Calculated properties

- rhombohedral LaAlO3 (R-3c), vacancy of O next to a vacancy of O, charge 0, atom: Al with 4 O at 1.90 to 1.91 Å, 1.9 Å from the defect: r2SCAN (remark: the vacancy's electrons may be shared out unevenly) Bader charge of Al (ground state) 1.17 e, change in the Bader charge of Al (from the perfect crystal) -1.35 e
- HfZrO4 (Pc), Al on Hf's site next to La on Hf's site, polar orthorhombic phase, Hf and Zr in alternate (001) planes, charge -2, atom: Al with 5 O at 1.83 to 2.15 Å, part of the defect: r2SCAN Bader charge of Al (ground state) 2.50 e
- amorphous Al2O3 with 7.2 OH groups/nm², surface Al atom (bonded to 3 O, and to O of the adsorbate; 1.5 Å below the adsorbate-free surface's top heavy atom) beside intact adsorbed Ti(OiPr)4, adsorbate coverage of 0.45 per nm²: r2SCAN on r2SCAN+rVV10 geometries (remark: one small patch, and a learned potential made the glass; the surface is metastable, as it has a lower form; a bond of the surface opens) Bader charge of Al (ground state) 2.48 e, Bader charge of Al (with the core hole, counting its charge) 2.92 e